First-principles data

When Ge3Sn (P3m1) is calculated with DFT-PBEsol, the ΔH_f is 0.07 eV/atom.